an isolated slab with 8 metal-atom layers built from bulk ferroelectric Pca21 Hf0.5Zr0.5O2 in the (011) orientation (polar axis c, Hf and Zr in alternate planes, with 2 × (O replaced by 2 F) on each face per 37 Å² cell) was studied in r2SCAN+rVV10 (remark: not checked against measurements; includes the effect of the field from its faces' net charge; rough, as the bare film leaves this phase), where its reaction energy relative to the bare film per O replaced by 2 F, consuming HF and releasing H2O (negative if favorable) equals -2.100 eV.
Within r2SCAN+rVV10, an isolated slab with 8 metal-atom layers built from bulk ferroelectric Pca21 HfO2 in the (101) orientation (polar axis c, at -3% biaxial strain, with 1 × (OH⁻ added on the positive face and H⁺ added on the negative face) per 34 Å² cell) (remark: not checked against measurements; rough, as the bare film leaves this phase) is found to have an E_ads per charge pair put on the faces of the bare film by taking up H2O (negative if favourable) of -3.214 eV.
Within PBEsol on r2SCAN+rVV10 geometries, an isolated slab with 8 metal-atom layers built from bulk ferroelectric Pca21 ZrO2 in the (011) orientation (polar axis c, with 1 HCl taken up on each face per 38 Å² cell) (remark: not checked against measurements; includes the effect of the field from its faces' net charge; it may have no barrier to the lower form; rough, as the bare film leaves this phase; only metastable) is found to have an adsorption energy per HCl relative to the bare film (negative if favorable) of -1.188 eV.